Simulation summary

formula & symmetry & system & functional & result \\
\hline
orthorhombic NbHf$_{2}$TiSi$_{4}$ & Pmmm & - & r²SCAN & density of states within about 0.4 eV of the Fermi level 0.470 states/eV per atom \\
monoclinic SnZrHf$_{2}$Sr$_{4}$O$_{12}$ & P2/m & - & HSE06@PBE & calculated band gap 6.00 eV \\
monoclinic ordered AlAs$_{0.875}$Sb$_{0.125}$ & C2 & Sn$_\text{As}$ defect (site 1 of 4), 3.57% Sn doping & B3LYP & calculated widest gap near the Fermi level 1.238 eV; calculated gap between filled and empty levels 0.989 eV; net spin moment of the cell 1 μB; largest spin moment on one atom 0.196 μB \\
In4AlGaN6 & Cm & N_{i} (q = 0) center, 36-atom host supercell & HSE & calculated gap between filled and empty levels 0.486 eV; net spin moment of the cell 1 μB; largest spin moment on one atom 0.271 μB \\